compound & symmetry & case & functional & energy relative to the unstrained cell [meV/atom] & mean in-plane stress, positive in tension [GPa] \\
\hline
Li4PCl & R-3m, rhombohedral & -4.5% biaxial strain in the (0001) plane, other dimensions held & PET-OMat-S (machine-learned potential) & 20.70 & -4.415 \\